Relaxed structures from a DFT study of Ti(CH2) adsorbed on Si/Ti-terminated Ti5Si3(0001)

They can include metastable forms and reference structures, such as a clean host or a free molecule. Learned potentials proposed many of the starting structures, and made any amorphous part.

A slab (CH2Si36Ti55, net moment 3.2 μB), relaxed in rev-vdW-DF2 with the first 48 atoms held:
94
Lattice="12.894 0 0 -6.447 11.1665 0 0 0 25" pbc="T T F"
Si 6.447 0.807 6
Si 2.525 1.458 6
Si 10.369 1.458 6
Ti 0 1.858 6
Ti 4.838 2.793 6
Ti 8.056 2.793 6
Si 0 4.529 6
Si 3.922 5.18 6
Si 8.972 5.18 6
Ti 6.447 5.58 6
Ti -1.609 6.515 6
Ti 1.609 6.515 6
Si 6.447 8.251 6
Si -2.525 8.902 6
Si 2.525 8.902 6
Ti 0 9.303 6
Ti -4.838 10.237 6
Ti 4.838 10.237 6
Ti 4.298 0 7.276
Ti 8.596 0 7.276
Ti -2.149 3.722 7.276
Ti 2.149 3.722 7.276
Ti -4.298 7.444 7.276
Ti 4.298 7.444 7.276
Ti 1.609 0.929 8.552
Ti 11.285 0.929 8.552
Ti 6.447 1.864 8.552
Si 3.922 2.264 8.552
Si 8.972 2.264 8.552
Si 0 2.915 8.552
Ti 4.838 4.651 8.552
Ti 8.056 4.651 8.552
Ti 0 5.586 8.552
Si -2.525 5.987 8.552
Si 2.525 5.987 8.552
Si 6.447 6.637 8.552
Ti -1.609 8.373 8.552
Ti 1.609 8.373 8.552
Ti 6.447 9.308 8.552
Si -3.922 9.709 8.552
Si 3.922 9.709 8.552
Si 0 10.36 8.552
Ti 4.298 0 9.829
Ti 8.596 0 9.829
Ti -2.149 3.722 9.829
Ti 2.149 3.722 9.829
Ti -4.298 7.444 9.829
Ti 4.298 7.444 9.829
Si 6.435 0.78 11.074
Si 2.556 1.488 11.101
Si 10.336 1.483 11.123
Ti -0.001 1.833 11.077
Ti 4.866 2.804 11.075
Ti 8.021 2.814 11.08
Si 0.001 4.496 11.111
Si 3.904 5.171 11.061
Si 9.005 5.198 11.097
Ti 6.454 5.563 11.115
Ti -1.578 6.537 11.094
Ti 1.607 6.513 11.124
Si 6.468 8.233 11.061
Si -2.568 8.921 11.107
Si 2.537 8.924 11.084
Ti -0.016 9.277 11.086
Ti -4.856 10.271 11.062
Ti 4.869 10.258 11.08
Ti 4.322 7.41 12.392
Ti 4.299 0.006 12.543
Ti 8.521 0.03 12.508
Ti 8.584 7.428 12.544
Ti -2.154 3.736 12.551
Ti 2.158 3.755 12.559
Ti 1.562 8.354 13.443
Ti 1.629 0.94 13.475
Ti 11.315 0.852 13.509
Ti 6.455 1.862 13.458
Ti 8.063 4.632 13.472
Ti 4.829 4.671 13.458
Ti -0.001 5.583 13.492
Ti -1.635 8.381 13.485
Ti 6.401 9.269 13.47
Si 3.805 9.694 13.512
Si -3.968 9.713 13.638
Si 3.95 2.291 13.663
Si 8.969 2.265 13.666
Si -0.01 2.869 13.658
Si -2.496 6.006 13.693
Si -0.017 10.321 13.707
Si 2.528 6.027 13.802
Si 6.45 6.618 13.765
Ti 4.4 7.661 14.899
C 4.966 9.843 15.068
H 6.009 10.365 15.078
H 4.491 10.218 15.99

A slab (CH2Si36Ti55, net moment 1.7 μB), relaxed in rev-vdW-DF2 with the first 48 atoms held:
94
Lattice="12.894 0 0 -6.447 11.1665 0 0 0 25" pbc="T T F"
Si 6.447 0.807 6
Si 2.525 1.458 6
Si 10.369 1.458 6
Ti 0 1.858 6
Ti 4.838 2.793 6
Ti 8.056 2.793 6
Si 0 4.529 6
Si 3.922 5.18 6
Si 8.972 5.18 6
Ti 6.447 5.58 6
Ti -1.609 6.515 6
Ti 1.609 6.515 6
Si 6.447 8.251 6
Si -2.525 8.902 6
Si 2.525 8.902 6
Ti 0 9.303 6
Ti -4.838 10.237 6
Ti 4.838 10.237 6
Ti 4.298 0 7.276
Ti 8.596 0 7.276
Ti -2.149 3.722 7.276
Ti 2.149 3.722 7.276
Ti -4.298 7.444 7.276
Ti 4.298 7.444 7.276
Ti 1.609 0.929 8.552
Ti 11.285 0.929 8.552
Ti 6.447 1.864 8.552
Si 3.922 2.264 8.552
Si 8.972 2.264 8.552
Si 0 2.915 8.552
Ti 4.838 4.651 8.552
Ti 8.056 4.651 8.552
Ti 0 5.586 8.552
Si -2.525 5.987 8.552
Si 2.525 5.987 8.552
Si 6.447 6.637 8.552
Ti -1.609 8.373 8.552
Ti 1.609 8.373 8.552
Ti 6.447 9.308 8.552
Si -3.922 9.709 8.552
Si 3.922 9.709 8.552
Si 0 10.36 8.552
Ti 4.298 0 9.829
Ti 8.596 0 9.829
Ti -2.149 3.722 9.829
Ti 2.149 3.722 9.829
Ti -4.298 7.444 9.829
Ti 4.298 7.444 9.829
Si 6.441 0.782 11.085
Si 2.557 1.476 11.095
Si 10.352 1.453 11.109
Ti 0.007 1.836 11.087
Ti 4.859 2.816 11.075
Ti 8.017 2.812 11.09
Si 0.006 4.498 11.093
Si 3.887 5.203 11.089
Si 8.975 5.199 11.062
Ti 6.435 5.549 11.079
Ti -1.603 6.518 11.114
Ti 1.579 6.546 11.085
Si 6.454 8.209 11.102
Si -2.551 8.917 11.104
Si 2.566 8.936 11.111
Ti 0.005 9.28 11.086
Ti -4.859 10.249 11.072
Ti 4.884 10.243 11.065
Ti 10.691 3.704 12.419
Ti 4.302 0.003 12.545
Ti 8.578 0.061 12.535
Ti 2.167 3.744 12.527
Ti -4.282 7.418 12.548
Ti 4.299 7.441 12.54
Ti 1.571 0.893 13.441
Ti 6.422 1.899 13.44
Ti 8.061 4.663 13.442
Ti 4.816 4.66 13.469
Ti 0.001 5.586 13.455
Ti -1.594 8.379 13.474
Ti 1.629 8.397 13.482
Ti 6.45 9.314 13.465
Ti 11.242 0.997 13.628
Si 0.017 2.937 13.642
Si 3.938 9.738 13.62
Si 3.926 2.278 13.668
Si 2.487 6.016 13.685
Si 6.447 6.612 13.666
Si -3.941 9.712 13.657
Si 0.004 10.336 13.683
Si -2.5 5.982 13.774
Si 8.886 2.29 13.891
Ti 10.796 3.608 14.933
C 10.154 1.749 15.434
H 9.767 0.776 15.767
H 10.311 2.345 16.391

A slab (CH2Si36Ti55, net moment 2.2 μB), relaxed in rev-vdW-DF2 with the first 48 atoms held:
94
Lattice="12.894 0 0 -6.447 11.1665 0 0 0 25" pbc="T T F"
Si 6.447 0.807 6
Si 2.525 1.458 6
Si 10.369 1.458 6
Ti 0 1.858 6
Ti 4.838 2.793 6
Ti 8.056 2.793 6
Si 0 4.529 6
Si 3.922 5.18 6
Si 8.972 5.18 6
Ti 6.447 5.58 6
Ti -1.609 6.515 6
Ti 1.609 6.515 6
Si 6.447 8.251 6
Si -2.525 8.902 6
Si 2.525 8.902 6
Ti 0 9.303 6
Ti -4.838 10.237 6
Ti 4.838 10.237 6
Ti 4.298 0 7.276
Ti 8.596 0 7.276
Ti -2.149 3.722 7.276
Ti 2.149 3.722 7.276
Ti -4.298 7.444 7.276
Ti 4.298 7.444 7.276
Ti 1.609 0.929 8.552
Ti 11.285 0.929 8.552
Ti 6.447 1.864 8.552
Si 3.922 2.264 8.552
Si 8.972 2.264 8.552
Si 0 2.915 8.552
Ti 4.838 4.651 8.552
Ti 8.056 4.651 8.552
Ti 0 5.586 8.552
Si -2.525 5.987 8.552
Si 2.525 5.987 8.552
Si 6.447 6.637 8.552
Ti -1.609 8.373 8.552
Ti 1.609 8.373 8.552
Ti 6.447 9.308 8.552
Si -3.922 9.709 8.552
Si 3.922 9.709 8.552
Si 0 10.36 8.552
Ti 4.298 0 9.829
Ti 8.596 0 9.829
Ti -2.149 3.722 9.829
Ti 2.149 3.722 9.829
Ti -4.298 7.444 9.829
Ti 4.298 7.444 9.829
Si 6.456 0.754 11.111
Si 2.562 1.476 11.09
Si 10.349 1.475 11.086
Ti 0.009 1.828 11.073
Ti 4.879 2.803 11.086
Ti 8.034 2.8 11.085
Si -0.001 4.492 11.095
Si 3.893 5.19 11.093
Si 8.998 5.195 11.105
Ti 6.446 5.574 11.114
Ti -1.589 6.528 11.073
Ti 1.587 6.52 11.087
Si 6.462 8.239 11.063
Si -2.567 8.918 11.102
Si 2.528 8.919 11.108
Ti -0.019 9.26 11.065
Ti -4.861 10.264 11.077
Ti 4.874 10.262 11.088
Ti 4.309 7.5 12.419
Ti 4.295 0.004 12.54
Ti 2.159 3.695 12.527
Ti 10.745 3.718 12.545
Ti 8.565 7.443 12.549
Ti 2.211 11.151 12.535
Ti 11.333 0.928 13.439
Ti -0.013 5.636 13.441
Ti 6.454 9.305 13.442
Ti 1.625 0.943 13.47
Ti 6.459 1.841 13.481
Ti 8.052 4.634 13.475
Ti 4.838 4.652 13.457
Ti -1.606 8.369 13.464
Si 2.534 5.96 13.644
Ti 1.687 8.376 13.626
Si 0.017 10.334 13.621
Si 3.966 2.283 13.687
Si 8.952 2.271 13.682
Si 0.009 2.907 13.666
Si -2.512 6.002 13.659
Si -3.943 9.721 13.662
Si 6.431 6.621 13.774
Si 3.983 9.768 13.891
Ti 4.173 7.456 14.935
C 2.882 8.941 15.434
H 2.241 9.767 15.77
H 3.314 8.501 16.39
